compound	system	functional	remark	result
Si(110):F (1 F per top Si)	etch step (*Si)(*SiF)2SiF + F2(g) → (*Si)(*SiF)SiF2 + *SiF2 (F2 breaking the Si-Si chain bond), lateral cell size: 1.25 nm²	RPBE//r²SCAN+rVV10	r2SCAN+rVV10 missed its lab check on barriers; a lower path may exist; for an etchant aimed at that atom, though a free one may go elsewhere; the molecule's second half may instead land elsewhere or escape	reverse barrier height 5.87 eV
α-cristobalite SiO2(101) with 4.9 single silanols per nm²	reaction O-H* + SiMe3(NHSiMe3) + MeNH2 → O-SiMe3* + SiMe3(NH2) + MeNH2 (first ligand exchange), 1.63 nm² cell	HSE06-D3(BJ)//r²SCAN+rVV10 with a ωB97M-V cluster correction	r2SCAN+rVV10 missed its lab check on barriers; a higher saddle may lie on the way; a lower path may exist; the saddle covers only a later part of the step; the saddle covers only part of the step	reverse activation energy from an intermediate 0.14 eV